DFT results

Calculations on a vacuum-separated ZrO$_{2}$ (110) slab containing 8 cation layers and constructed from the monoclinic structure (space group P21/c) (NH$_{3}$ coverage of 3 per 39 Å² on each side) with PBEsol on r2SCAN+rVV10 geometries (remark: not checked against measurements; some molecules are loosely bound and turn easily; sensitive to the arrangement of H) yield a magnitude of the difference between its faces' vacuum levels of 0.00 eV.